First-principles data

We ran transition-state theory on r2SCAN+rVV10 on the reaction [C2H3O2]* + MoCl5 → Cl* + [C2H3O2]MoCl4* at a full inhibitor layer of acetic acid (bound by AcOH → C2H3O2* + ½ H2; 6.7 per nm²) on bare Cu(111) surface (in-plane cell area 1.48 nm², pressure of the gas 10 Pa) (remark: not checked against measurements; a higher saddle may lie on the way; an unconfirmed saddle; the adsorbed precursor is ionized, so this holds only at about one per cell; with estimated vibrations) and found that its log10 of the prefactor of the reaction from the adsorbed state in s⁻¹ (400 °C) is 12.4 and its log10 of the rate constant of the reaction from the adsorbed state in s⁻¹ (400 °C) is 4.2.

We ran transition-state theory on r2SCAN+rVV10 on the reaction O-H* + AlMe2(OiPr) → O-AlMe(OiPr)* + CH4 (AlMe2(OiPr) = isopropoxodimethylaluminium) at a full inhibitor layer of (dimethylamino)trimethylsilane (bound by SiMe3(NMe2) + H* → SiC3H9* + C2H7N; 2.7 per nm²) on amorphous Al₂O₃ with 7.2 OH per 100 Å² of surface (in-plane cell area 1.11 nm², pressure of the gas 10 Pa) (remark: not checked against measurements; one patch of a glass that a learned potential made; the slab has a lower form; with estimated vibrations) and found that its log10 of the prefactor of the reaction from the adsorbed state in s⁻¹ (250 °C) is 13.1 and its log10 of the rate constant of the reaction from the adsorbed state in s⁻¹ (250 °C) is 1.5.

We ran transition-state theory on r2SCAN+rVV10 on the reaction ZrCl4 → ZrCl3* + Cl* on amorphous Si₃N₄ surface with 4.3 NH₂ nm⁻² and 4.3 NH nm⁻² (in-plane cell area 1.16 nm², pressure of the gas 10 Pa) (remark: this method missed its lab check on sticking probabilities; its edge-sharing tetrahedra may be unusually reactive; one patch of a glass that a learned potential made; the slab has a lower form; with estimated vibrations) and found that its log10 of the prefactor of the reaction from the adsorbed state in s⁻¹ (250 °C) is 12.6 and its log10 of the rate constant of the reaction from the adsorbed state in s⁻¹ (250 °C) is -0.1.

We ran transition-state theory on r2SCAN+rVV10 on the reaction O-H* + HfCl4 → O-HfCl3* + HCl at a full inhibitor layer of 1,2,4-triazole (bound by triazole + OH* → C2H2N3* + H2O; 3.4 per nm²) on amorphous SiO₂ with 4.1 OH per 100 Å² of surface (in-plane cell area 1.45 nm², pressure of the gas 10 Pa) (remark: not checked against measurements; one patch of a glass that a learned potential made; the slab has a lower form; with estimated vibrations) and found that its log10 of the prefactor of the reaction from the adsorbed state in s⁻¹ (250 °C) is 13.1 and its log10 of the rate constant of the reaction from the adsorbed state in s⁻¹ (250 °C) is -10.1.

We ran transition-state theory on r2SCAN+rVV10 on the reaction AlMe2(OiPr) → AlMe(OiPr)* + Me* (AlMe2(OiPr) = isopropoxodimethylaluminium) on TiN(100) (clean surface) (in-plane cell area 1.16 nm², pressure of the gas 10 Pa) (remark: this method missed its lab check on sticking probabilities; with estimated vibrations) and found that its log10 of the prefactor of the reaction from the adsorbed state in s⁻¹ (250 °C) is 12.0 and its log10 of the rate constant of the reaction from the adsorbed state in s⁻¹ (250 °C) is -7.1.

When the reaction Ru(acac)2(CO)2 → Ru(acac)(CO)2* + acac* (Ru(acac)2(CO)2 = bis(acetylacetonato)dicarbonylruthenium) on bare Ru(0001) surface (in-plane cell area 1.57 nm², pressure of the gas 10 Pa) is calculated with transition-state theory on r2SCAN+rVV10 (remark: this method missed its lab check on sticking probabilities; a higher saddle may lie on the way; crowded by its periodic images; the adsorbed molecule has a nearly broken bond; with estimated vibrations), the log10 of the prefactor of the reaction from the adsorbed state in s⁻¹ (250 °C) is 13.6 and the log10 of the rate constant of the reaction from the adsorbed state in s⁻¹ (250 °C) is 5.7.

We ran transition-state theory on r2SCAN+rVV10 on the reaction Hf(OtBu)4 → Hf(OtBu)3* + OtBu* (Hf(OtBu)4 = tetrakis(tert-butoxo)hafnium) on model native oxide of Mo: a-MoO₃, 4.1 OH nm⁻² (in-plane cell area 1.46 nm², pressure of the gas 10 Pa) (remark: this method missed its lab check on sticking probabilities; from a constrained structure, not a true saddle; one patch of a glass that a learned potential made; with estimated vibrations) and found that its log10 of the prefactor of the reaction from the adsorbed state in s⁻¹ (250 °C) is 14.8 and its log10 of the rate constant of the reaction from the adsorbed state in s⁻¹ (250 °C) is 11.4.

When the reaction pyrrole → NC4H4* + H* (by N-H scission) on bare Mo(110) surface (in-plane cell area 1.12 nm², pressure of the gas 10 Pa) is calculated with transition-state theory on r2SCAN+rVV10 (remark: this method missed its lab check on sticking probabilities; with estimated vibrations), the log10 of the prefactor of the reaction from the adsorbed state in s⁻¹ (250 °C) is 13.6 and the log10 of the rate constant of the reaction from the adsorbed state in s⁻¹ (250 °C) is 6.4.

We ran transition-state theory on r2SCAN+rVV10 on the reaction Ru(tmm)(CO)3 → Ru(tmm)(CO)2* + CO (Ru(tmm)(CO)3 = tricarbonyl(trimethylenemethane)ruthenium) at a full inhibitor layer of butylphosphonic acid (bound by BuPO3H2 + OH* → PC4H10O3* + H2O; 1.4 per nm²) on amorphous WO₃ with 4.1 OH/nm² (model of the native oxide on W) (in-plane cell area 1.46 nm², pressure of the gas 10 Pa) (remark: not checked against measurements; an unconfirmed saddle; one patch of a glass that a learned potential made; with estimated vibrations) and found that its log10 of the prefactor of the reaction from the adsorbed state in s⁻¹ (250 °C) is 13.0 and its log10 of the rate constant of the reaction from the adsorbed state in s⁻¹ (250 °C) is -3.1.

When the reaction [C4H7O]* + HfCp(NMe2)3 → NMe2* + [C4H7O]Hf(C5H5)(NMe2)2* (HfCp(NMe2)3 = (cyclopentadienyl)tris(dimethylamido)hafnium) at a full inhibitor layer of butanal (bound by butanal → C4H7O* + ½ H2; 4.0 per nm²) on bare W(110) surface (in-plane cell area 1.48 nm², pressure of the gas 10 Pa) is calculated with transition-state theory on r2SCAN+rVV10 (remark: not checked against measurements; from a constrained structure, not a true saddle; with estimated vibrations), the log10 of the prefactor of the reaction from the adsorbed state in s⁻¹ (250 °C) is 8.2 and the log10 of the rate constant of the reaction from the adsorbed state in s⁻¹ (250 °C) is -33.1.

We ran transition-state theory on r2SCAN+rVV10 on the reaction O-H* + PCl3 → O-PCl2* + HCl on amorphous HfO₂ with 6.7 OH per 100 Å² of surface (in-plane cell area 1.19 nm², pressure of the gas 10 Pa) (remark: this method missed its lab check on sticking probabilities; one patch of a glass that a learned potential made; other bonds change too; with estimated vibrations) and found that its log10 of the prefactor of the reaction from the adsorbed state in s⁻¹ (250 °C) is 10.9 and its log10 of the rate constant of the reaction from the adsorbed state in s⁻¹ (250 °C) is 6.5.

When the reaction O-[C6H11]* + Hf(NMe2)4 → O-Hf(NMe2)3* + [C6H11]NMe2 (Hf(NMe2)4 = tetrakis(dimethylamido)hafnium) at a full inhibitor layer of 3-hexyne (bound by hexyne + H* → C6H11*; 2.7 per nm²), less one molecule per cell, on amorphous TiO₂ with 4.1 OH per 100 Å² of surface (in-plane cell area 1.46 nm², pressure of the gas 10 Pa) is calculated with transition-state theory on r2SCAN+rVV10 (remark: not checked against measurements; one patch of a glass that a learned potential made; with estimated vibrations), the log10 of the prefactor of the reaction from the adsorbed state in s⁻¹ (250 °C) is 9.4 and the log10 of the rate constant of the reaction from the adsorbed state in s⁻¹ (250 °C) is 4.8.

When the reaction SiHCl3 → SiHCl2* + Cl* (opening one of the surface's Si-Si bonds) on Si(100)-(2×1):H with one H per dimer atom (in-plane cell area 1.18 nm², pressure of the gas 10 Pa) is calculated with transition-state theory on r2SCAN+rVV10 (remark: this method missed its lab check on sticking probabilities; a lower path may exist; with estimated vibrations), the log10 of the prefactor of the reaction from the adsorbed state in s⁻¹ (250 °C) is 12.4 and the log10 of the rate constant of the reaction from the adsorbed state in s⁻¹ (250 °C) is -11.2.

We ran transition-state theory on r2SCAN+rVV10 on the reaction [C2H3O2]* + Hf(NMe2)4 → NMe2* + [C2H3O2]Hf(NMe2)3* (Hf(NMe2)4 = tetrakis(dimethylamido)hafnium) at a full inhibitor layer of acetic acid (bound by AcOH → C2H3O2* + H*; 3.2 per nm²), less one molecule per cell, on clean C54-TiSi₂(001) surface (in-plane cell area 1.57 nm², pressure of the gas 10 Pa) (remark: not checked against measurements; an unconfirmed saddle; the slab has a lower form; with estimated vibrations) and found that its log10 of the prefactor of the reaction from the adsorbed state in s⁻¹ (250 °C) is 13.1 and its log10 of the rate constant of the reaction from the adsorbed state in s⁻¹ (250 °C) is -0.9.

When the reaction N-H* + Ru(dmbd)(CO)3 → N-Ru(CO)3(dmbd·H)* (Ru(dmbd)(CO)3 = tricarbonyl(2,3-dimethylbutadiene)ruthenium) on (3 NH₂ + 1 NH₃) per 4 top Al atoms on AlN(0001) (in-plane cell area 1.00 nm², pressure of the gas 10 Pa) is calculated with transition-state theory on r2SCAN+rVV10 (remark: this method missed its lab check on sticking probabilities; the polar slab has an unscreened field; with estimated vibrations), the log10 of the prefactor of the reaction from the adsorbed state in s⁻¹ (250 °C) is 14.2 and the log10 of the rate constant of the reaction from the adsorbed state in s⁻¹ (250 °C) is -10.5.